First-principles data

As2SeTe2 (C2/m) / PBE+D3(BJ) / heat of formation 0.0 eV/atom